Formula  Space group  Functional  Average volume per atom [A^3/atom]
triclinic Ni3OF5  P1  r2SCAN+U  11.0
Sm3HoO6  R-3  r2SCAN  15.9